DFT results

With HSE, we obtain for Li3VO4 (C2/m) (remark: doubtful: it includes the strain energy of another functional's geometry) a formation energy per atom of -2.28 eV per atom. Calculations on C18H18Cl2N2O2 (P-1) (-2% isotropic strain within the (010) plane) with rVV10 (remark: doubtful) yield a hole conductivity effective mass (directional harmonic mean) of 3.400 mₑ. Calculations on BaFeCoP2O8 (R3) with CHGNet 0.3.0 (machine-learned potential) yield a lowest optical-branch frequency at the BZ center (negative for an imaginary mode) of 58.95 cm⁻¹. Calculations on AuIn (Pnma) with rMS-RPBEl yield a D(E) averaged from about 0.2 eV below to about 0.2 eV above EF of 0.273 states/eV per atom. Calculations on LaYbH2O4 (Pm) (-2.4% isotropic strain within the (100) plane) with r²SCAN yield a strong-absorption onset (α = 10 μm⁻¹) of 5.487 eV, a power reflection coefficient at 589 nm of 10.31 %, a 589 nm refractive index of 1.946, an absorption index k at 589 nm of 0.000, a 193 nm refractive index of 2.522 and an absorption index k at 193 nm of 0.569. Calculations on WPt3 (P63/mmc) (on the lattice of WRh3) with r²SCAN yield a D(E) averaged from about 0.2 eV below to about 0.2 eV above EF of 0.570 states/eV per atom. Calculations on MgLa2FeO6 (C2/m) with SCAN (remark: doubtful: it includes the strain energy of another functional's geometry) yield a formation energy per atom of -3.08 eV per atom. With HSE06+D3(BJ), we obtain for C52H46O4 (P-1) a calculated lowest direct band-gap energy E_dir of 2.656 eV. With HSEsol, we obtain for CsRb3Pd2H8 (P-4) (under 4 GPa) a calculated lowest direct band-gap energy E_dir of 4.252 eV. Calculations on Ta3TiMn8W4 (Pm-3m) with PET-OMat-S (machine-learned potential) yield a compression modulus of 245 GPa. With r²SCAN+SOC, we obtain for Ir3Rh3Pt2Al8 (Fmm2) (Fmm2 order with 57% unlike pairs) a D(E) averaged from about 0.4 eV below to about 0.4 eV above EF of 0.261 states/eV per atom. With r²SCAN, we obtain for AuBiTe (C2/c) a Hill shear modulus of 18.08 GPa, a Hill-averaged Young's modulus of 45.36 GPa, a Hill-averaged Poisson ratio of 0.254, a polycrystalline P-wave velocity of 2.341 km s⁻¹ and a polycrystalline transverse sound velocity of 1.344 km s⁻¹.